r2SCAN meta-GGA run on Cu2Ca2Te3 [P-3m1] finished: volume per atom = 26.8 Å³ per atom
r2SCAN+U run on VMg2O4 [I41/amd] (remark: the magnetic order is undecided) finished: max. atomic moment = 0.76 Bohr magnetons, volume magnetization μ_0M = 0.16 T, energy by which FM order is favored over the best competing order = 0.0 meV per magnetic atom
r2SCAN+U run on Hf2TiO5 [P1] finished: max. atomic moment = 1.40 Bohr magnetons, volume magnetization μ_0M = 0.24 T
r2SCAN+rVV10 run on ZnSi2Bi2 [I41/amd] finished: formation energy from the elements = 0.25 eV/atom
HSE06 hybrid DFT run on CsCN [R3m] finished: computed smallest direct gap = 7.07 eV
r2SCAN+rVV10 run on TiP3N6 [C2] finished: net spin moment = 0.10 μ_B/atom
r2SCAN+U run on MnNa4O4 [P-1] finished: volume per atom = 13.3 Å³ per atom
r2SCAN meta-GGA run on Cd2BeO3 [Pca21] finished: computed smallest direct gap = 1.18 eV